{"compound": "Sc3Ir4Si4", "space_group": "Immm", "system": "193Ir Mössbauer spectrum", "method": "r²SCAN", "quadrupole splitting (QS) at the Ir site [mm/s]": -3.72, "EFG tensor eigenvalue Vzz for Ir [×10²¹ V/m²]": -23.4, "iridium electric field gradient (EFG) asymmetry parameter": 0.46}
{"compound": "Cu3IrSc4", "space_group": "R-3m", "system": "193Ir Mössbauer resonance", "method": "r²SCAN", "quadrupole splitting (QS) at the Ir site [mm/s]": 0.06, "EFG tensor eigenvalue Vzz for Ir [×10²¹ V/m²]": 0.38, "iridium electric field gradient (EFG) asymmetry parameter": 0.00}
{"compound": "Cr2AuHS4", "space_group": "P-6m2", "system": "197Au Mössbauer resonance", "method": "r²SCAN", "quadrupole splitting (QS) at the Au site [mm/s]": -5.03, "EFG tensor eigenvalue Vzz for Au [×10²¹ V/m²]": -47.4, "gold electric field gradient (EFG) asymmetry parameter": 0.00}
{"compound": "IrSmSi3", "space_group": "I4mm", "system": "193Ir Mössbauer resonance", "method": "r²SCAN", "quadrupole splitting (QS) at the Ir site [mm/s]": -1.55, "EFG tensor eigenvalue Vzz for Ir [×10²¹ V/m²]": -10.1, "iridium electric field gradient (EFG) asymmetry parameter": 0.00}
{"compound": "Mg5Pd6Au", "space_group": "Immm", "system": "197Au Mössbauer spectrum", "method": "r²SCAN", "quadrupole splitting (QS) at the Au site [mm/s]": -1.00, "EFG tensor eigenvalue Vzz for Au [×10²¹ V/m²]": -9.33, "gold electric field gradient (EFG) asymmetry parameter": 0.21}
{"compound": "IrRuF6", "space_group": "P312", "system": "193Ir Mössbauer resonance", "method": "r²SCAN", "quadrupole splitting (QS) at the Ir site [mm/s]": -0.17, "EFG tensor eigenvalue Vzz for Ir [×10²¹ V/m²]": -1.09, "iridium electric field gradient (EFG) asymmetry parameter": 0.00}
{"compound": "Zn4AuAg5", "space_group": "C2/m", "system": "197Au Mössbauer resonance", "method": "r²SCAN", "quadrupole splitting (QS) at the Au site [mm/s]": 1.27, "EFG tensor eigenvalue Vzz for Au [×10²¹ V/m²]": 11.6, "gold electric field gradient (EFG) asymmetry parameter": 0.45}
{"compound": "Au2InSn3", "space_group": "Ibam", "system": "197Au Mössbauer spectrum", "method": "r²SCAN", "quadrupole splitting (QS) at the Au site [mm/s]": -0.36, "EFG tensor eigenvalue Vzz for Au [×10²¹ V/m²]": -3.35, "gold electric field gradient (EFG) asymmetry parameter": 0.06}
{"compound": "Ti5AuGa4", "space_group": "P4/mmm", "system": "197Au Mössbauer spectrum", "method": "r²SCAN", "quadrupole splitting (QS) at the Au site [mm/s]": -1.92, "EFG tensor eigenvalue Vzz for Au [×10²¹ V/m²]": -18.1, "gold electric field gradient (EFG) asymmetry parameter": 0.04}
{"compound": "IrCoScSi2", "space_group": "I-4m2", "system": "193Ir Mössbauer resonance", "method": "r²SCAN", "quadrupole splitting (QS) at the Ir site [mm/s]": 0.54, "EFG tensor eigenvalue Vzz for Ir [×10²¹ V/m²]": 3.53, "iridium electric field gradient (EFG) asymmetry parameter": 0.00}
{"compound": "Ir4Er3Ge13", "space_group": "Pm-3n", "system": "193Ir Mössbauer resonance", "method": "r²SCAN", "quadrupole splitting (QS) at the Ir site [mm/s]": 0.74, "EFG tensor eigenvalue Vzz for Ir [×10²¹ V/m²]": 4.83, "iridium electric field gradient (EFG) asymmetry parameter": 0.00}
{"compound": "GaIrLaN", "space_group": "P4/nmm", "system": "193Ir Mössbauer resonance", "method": "r²SCAN", "quadrupole splitting (QS) at the Ir site [mm/s]": 3.22, "EFG tensor eigenvalue Vzz for Ir [×10²¹ V/m²]": 20.9, "iridium electric field gradient (EFG) asymmetry parameter": 0.00}
{"compound": "Ba7AuBi2O2", "space_group": "I4/mmm", "system": "197Au Mössbauer spectrum", "method": "r2SCAN+rVV10", "quadrupole splitting (QS) at the Au site [mm/s]": 0.26, "EFG tensor eigenvalue Vzz for Au [×10²¹ V/m²]": 2.31, "gold electric field gradient (EFG) asymmetry parameter": 0.59}
{"compound": "Ir2Rh5Mn", "space_group": "I4/mmm", "system": "193Ir Mössbauer resonance", "method": "r²SCAN", "quadrupole splitting (QS) at the Ir site [mm/s]": 0.07}
{"compound": "AuLa4Br5", "space_group": "C2/m", "system": "197Au Mössbauer resonance", "method": "r2SCAN+rVV10", "quadrupole splitting (QS) at the Au site [mm/s]": -4.18, "EFG tensor eigenvalue Vzz for Au [×10²¹ V/m²]": -36.1, "gold electric field gradient (EFG) asymmetry parameter": 0.76}
{"compound": "AuNi2Si4", "space_group": "R-3m", "system": "197Au Mössbauer resonance", "method": "r²SCAN", "quadrupole splitting (QS) at the Au site [mm/s]": -3.08, "EFG tensor eigenvalue Vzz for Au [×10²¹ V/m²]": -29.0, "gold electric field gradient (EFG) asymmetry parameter": 0.00}
{"compound": "IrCu6Zn10", "space_group": "P-31m", "system": "193Ir Mössbauer spectrum", "method": "r²SCAN", "quadrupole splitting (QS) at the Ir site [mm/s]": 1.41, "EFG tensor eigenvalue Vzz for Ir [×10²¹ V/m²]": 9.12, "iridium electric field gradient (EFG) asymmetry parameter": 0.00}
{"compound": "Sc3Au2Al4", "space_group": "C2/m", "system": "197Au Mössbauer spectrum", "method": "r²SCAN", "quadrupole splitting (QS) at the Au site [mm/s]": 2.98, "EFG tensor eigenvalue Vzz for Au [×10²¹ V/m²]": 27.8, "gold electric field gradient (EFG) asymmetry parameter": 0.27}
{"compound": "IrSrSb2", "space_group": "Cmcm", "system": "193Ir Mössbauer resonance", "method": "r2SCAN+rVV10", "quadrupole splitting (QS) at the Ir site [mm/s]": -1.31, "EFG tensor eigenvalue Vzz for Ir [×10²¹ V/m²]": -8.44, "iridium electric field gradient (EFG) asymmetry parameter": 0.17}
{"compound": "AuRh2La4", "space_group": "I-42d", "system": "197Au Mössbauer resonance", "method": "r²SCAN", "quadrupole splitting (QS) at the Au site [mm/s]": -2.18, "EFG tensor eigenvalue Vzz for Au [×10²¹ V/m²]": -20.6, "gold electric field gradient (EFG) asymmetry parameter": 0.00}
{"compound": "Zn6AuCu", "space_group": "P-1", "system": "197Au Mössbauer resonance", "method": "r²SCAN", "quadrupole splitting (QS) at the Au site [mm/s]": 1.66, "EFG tensor eigenvalue Vzz for Au [×10²¹ V/m²]": 15.7, "gold electric field gradient (EFG) asymmetry parameter": 0.01}
{"compound": "Ir2RuW", "space_group": "Cmcm", "system": "193Ir Mössbauer resonance", "method": "r²SCAN", "quadrupole splitting (QS) at the Ir site [mm/s]": -1.29, "EFG tensor eigenvalue Vzz for Ir [×10²¹ V/m²]": -8.25, "iridium electric field gradient (EFG) asymmetry parameter": 0.32}
{"compound": "Ag2IrLa8", "space_group": "C2/m", "system": "193Ir Mössbauer resonance", "method": "r²SCAN", "quadrupole splitting (QS) at the Ir site [mm/s]": 6.25, "EFG tensor eigenvalue Vzz for Ir [×10²¹ V/m²]": 39.0, "iridium electric field gradient (EFG) asymmetry parameter": 0.49}
{"compound": "IrCoCr2", "space_group": "I4/mmm", "system": "193Ir Mössbauer resonance", "method": "r²SCAN", "quadrupole splitting (QS) at the Ir site [mm/s]": 1.03, "EFG tensor eigenvalue Vzz for Ir [×10²¹ V/m²]": 6.50, "iridium electric field gradient (EFG) asymmetry parameter": 0.39}
{"compound": "SnIrCa4", "space_group": "C2/c", "system": "193Ir Mössbauer resonance", "method": "r²SCAN", "quadrupole splitting (QS) at the Ir site [mm/s]": -5.88, "EFG tensor eigenvalue Vzz for Ir [×10²¹ V/m²]": -37.4, "iridium electric field gradient (EFG) asymmetry parameter": 0.36}
{"compound": "RbTl2AuO2", "space_group": "Pnnm", "system": "197Au Mössbauer spectrum", "method": "r2SCAN+rVV10", "quadrupole splitting (QS) at the Au site [mm/s]": -5.17, "EFG tensor eigenvalue Vzz for Au [×10²¹ V/m²]": -48.6, "gold electric field gradient (EFG) asymmetry parameter": 0.15}
{"compound": "Au2NdGe2", "space_group": "I4/mmm", "system": "197Au Mössbauer resonance", "method": "r²SCAN", "quadrupole splitting (QS) at the Au site [mm/s]": -0.96, "EFG tensor eigenvalue Vzz for Au [×10²¹ V/m²]": -9.03, "gold electric field gradient (EFG) asymmetry parameter": 0.00}
{"compound": "Al2Ir2Ni2MnTi", "space_group": "P-4m2", "system": "193Ir Mössbauer resonance", "method": "r²SCAN", "quadrupole splitting (QS) at the Ir site [mm/s]": -1.14, "EFG tensor eigenvalue Vzz for Ir [×10²¹ V/m²]": -7.28, "iridium electric field gradient (EFG) asymmetry parameter": 0.34}
{"compound": "Al3IrLa3Si2", "space_group": "P-62m", "system": "193Ir Mössbauer resonance", "method": "r²SCAN", "quadrupole splitting (QS) at the Ir site [mm/s]": 0.14, "EFG tensor eigenvalue Vzz for Ir [×10²¹ V/m²]": 0.91, "iridium electric field gradient (EFG) asymmetry parameter": 0.00}
{"compound": "AuPdAgO4", "space_group": "Imma", "system": "197Au Mössbauer resonance", "method": "r²SCAN", "quadrupole splitting (QS) at the Au site [mm/s]": 2.08, "EFG tensor eigenvalue Vzz for Au [×10²¹ V/m²]": 17.2, "gold electric field gradient (EFG) asymmetry parameter": 0.93}
{"compound": "GaIr2Sc3", "space_group": "P4/mmm", "system": "193Ir Mössbauer resonance", "method": "r²SCAN", "quadrupole splitting (QS) at the Ir site [mm/s]": -0.55, "EFG tensor eigenvalue Vzz for Ir [×10²¹ V/m²]": -3.59, "iridium electric field gradient (EFG) asymmetry parameter": 0.00}
{"compound": "Al4IrNiSc2", "space_group": "Amm2", "system": "193Ir Mössbauer resonance", "method": "r²SCAN", "quadrupole splitting (QS) at the Ir site [mm/s]": 0.67, "EFG tensor eigenvalue Vzz for Ir [×10²¹ V/m²]": 4.25, "iridium electric field gradient (EFG) asymmetry parameter": 0.39}